{"formula": "β-Si3N4(0001) (6.0 NH2/nm², 6.0 NH/nm²)", "case": "N atom (in C6H18N3Zr; bonded to 2 H and Zr; accepting an H bond from N) of the adsorbed product of the step N-Zr(NEtMe)3* + NH3 → N-Zr(NH2)(NEtMe)2* + HNEtMe (earlier: Zr(NEtMe)4 binds at N-H and loses NEtMe as HNEtMe), coverage 0.67 per nm²", "xc": "r2SCAN ΔSCF on r2SCAN+rVV10 geometries", "remark": "its lab check passed, but had no case like this; the product may have lower forms", "N 1s core ionization energy (relative to the vacuum level of the surface with no adsorbate, calibrated using one experimental peak) [eV]": 401.11, "N 1s core-level shift with respect to the substrate line [eV]": 0.69, "initial-state N 1s chemical shift referenced to the substrate signal [eV]": 0.05, "final-state contribution to the N 1s core-level shift relative to the substrate peak [eV]": 0.64}